First-principles data

According to DFT-PBEsol, the (110) facet of Ba5Mg (C2/m) (8.3 Å thick layer) has a surface energy γ of 0.5 J/m². According to DFT (r2SCAN), the (10-10) surface of Mg6Pt2Ag (P-3m1) (15.9 Å film) has a calculated band gap Eg of 0.0 eV. At the PBEsol+DMFT level, Fe3Ga (Pm-3n) shows a largest persistent d-electron local moment in the paramagnet of 1.501 Bohr magnetons and a largest instantaneous d-electron local moment of 2.212 Bohr magnetons. At the DFT (r2SCAN) level, CaTiF6 (Fm-3m) shows a calculated maximum gap around the Fermi energy of 5.360 eV and a calculated ε(lowest unoccupied) − ε(highest occupied) of 5.360 eV. At the HISS level, the (100) facet of LaIr2GaGe (P4/nmm) (12.6 Å thick layer) shows a near-Fermi-level density of states (DOS, window half-width ≈ 0.2 eV) of 0.388 states/eV per atom. At the DFT (r2SCAN) level, a neutral vacant N site (Va_N) (site 4 of 5) in InAl5N5P (Cm) (36-atom cell, μi = μi(pure element)) shows a formation energy of 2.8 eV. According to DFT (r2SCAN), Mn2FeCo (R3m) (remark: doubtful; without LO-TO splitting) has a highest-frequency Γ mode without LO–TO splitting of 275 1/cm. At the DFT (r2SCAN) level, La2RhGa (P21/m) shows a near-Fermi-level density of states (DOS, window half-width ≈ 0.2 eV) of 0.738 states/eV per atom.